Simulation summary

* AlIn₂P₂As (P3m1), ε_biax = -0.5% in the (0001) plane: GFN1-xTB (tight binding) volume 24.4 Å³/atom
* CrPd₄ intermetallic (I4/m): HSE06 (remark: not the ground state) volume 15.0 Å³/atom